r2SCAN+rVV10 predicts that vanadium on the cadmium site (site 3 of 3) in tetragonal ordered Mg0.125Cd0.875Te [I-42m, tetragonal] (1 of 14 replaced) (remark: doubtful: it includes the strain energy of another functional's geometry) has a substitution energy of 0.90 eV.

OFR2 gives Hg substituting for Al (site 1 of 2) in D022 TaAl3 [I4/mmm] (1 in 27) (remark: doubtful: it includes the strain energy of another functional's geometry) a substitution energy of 1.43 eV.

PBEsol predicts that the Mn_Ir defect in tetragonal Sr-Ca-La-Ir compound Sr2CaLaIr [P4/mmm, tetragonal] (1 of 6 replaced) has a substitution energy of 2.61 eV.

r2SCAN+rVV10 gives the F_O defect (3-fold site) in rhombohedral magnesium rhodium bismuth oxide MgRh2BiO6 [R3, rhombohedral] (1 of 24 replaced) a substitution energy of -0.84 eV.

r2SCAN+SOC predicts that In substituting for Ag in Au3Ag2Bi3 [P63/mcm] (1 in 8) (remark: doubtful: it includes the strain energy of another functional's geometry) has a substitution energy of -0.18 eV.

r2SCAN gives the Si_Ga defect (site 3 of 7) in rhombohedral Ga7P4As2Sb [R3m, rhombohedral] (1 of 21 replaced) (remark: doubtful) a substitution energy of 1.78 eV.

r2SCAN+rVV10 predicts that the W_Fe defect in L12 Pd3Fe [Pm-3m, cubic] (1 of 8 replaced) (remark: doubtful: it includes the strain energy of another functional's geometry) has a substitution energy of 0.46 eV.

HSE06 gives Pt substituting for Ag in La3Rh2Ag2Ge4 [Immm] (1 in 6) a substitution energy of -1.89 eV.

optPBE-vdW predicts that the Al_Zn defect in trigonal calcium nickel zinc antimonide Ca3Ni2Zn2Sb4 [P-3m1, trigonal] (1 of 6 replaced) (remark: doubtful: it includes the strain energy of another functional's geometry) has a substitution energy of -0.21 eV.

PBEsol predicts that Be substituting for Ge (site 2 of 2) in Ge3N4 [P31c] (1 in 12) has a substitution energy of 1.56 eV.

TM predicts that the Pb_In defect in trigonal indium bismuth selenide In2Bi2Se5 [P-3m1, trigonal] (1 of 14 replaced) (remark: doubtful: it includes the strain energy of another functional's geometry) has a substitution energy of -0.23 eV.

PBEsol predicts that Cl substituting for Se (site 7 of 7) in a sheet of Sn4SSe7 (1 in 21) (remark: doubtful) has a substitution energy of -0.93 eV.

PET-OMat-S (machine-learned potential) gives Zn substituting for Ag in Hf3Mn2Ag [P4/mmm] (1 in 4) a substitution energy of -0.21 eV.

r2SCAN+SOC gives vanadium on the titanium site (14-fold site) in orthorhombic Ti-Nb-Mn compound Ti3NbMn4 [Pmmm, orthorhombic] (1 of 12 replaced) a substitution energy of -0.11 eV.

r2SCAN+SOC predicts that the In_Sn defect in trigonal La-Ir-Pt-Sn compound La3Ir2PtSn3 [P31m, trigonal] (1 of 9 replaced) (remark: doubtful: it includes the strain energy of another functional's geometry) has a substitution energy of 0.23 eV.

HSE06 gives the Hg_Ag defect (14-fold site) in trigonal Mg-Au-Ag compound Mg4Au2Ag3 [P-3m1, trigonal] (1 of 12 replaced) a substitution energy of -0.07 eV.

r2SCAN+SOC predicts that the Te_Se defect (site 1 of 3) in orthorhombic Cu3SbSe4 [Pmn21, orthorhombic] (1 of 16 replaced) (remark: doubtful: it includes the strain energy of another functional's geometry) has a substitution energy of 0.41 eV.

r2SCAN gives B substituting for S in TiS [P63/mmc] (1 in 18) a substitution energy of 2.81 eV.

MACE-MPA-0 (machine-learned potential) gives Be substituting for Si in zinc-blende SiGe [F-43m] (1 in 16) a substitution energy of 0.64 eV.

N12 gives Sc substituting for Lu in LuPt2Si2 [P4/nmm] (1 in 8) (remark: doubtful: it includes the strain energy of another functional's geometry) a substitution energy of 0.50 eV.

PET-MAD-S 1.6 (machine-learned potential) gives Be substituting for Au in δ-AuSn [P63/mmc] (1 in 16) a substitution energy of 0.73 eV.

MS0 predicts that the W_Mo defect in rhombohedral molybdenum selenide Mo3Se4 [R-3, rhombohedral] (1 of 12 replaced) (remark: doubtful: it includes the strain energy of another functional's geometry) has a substitution energy of 0.46 eV.

HSE06+D3(BJ) predicts that the Nb_Mo defect (site 2 of 2) in orthorhombic tantalum molybdenum selenide TaMo3Se8 [Imm2, orthorhombic] (1 of 6 replaced) (remark: doubtful: it includes the strain energy of another functional's geometry) has a substitution energy of -0.56 eV.

HSE06 predicts that the Cd_In defect (next to 1 P and 3 Sb) in monoclinic GaInPSb [Cm, monoclinic] (1 of 9 replaced) (remark: doubtful: it includes the strain energy of another functional's geometry) has a substitution energy of 0.69 eV.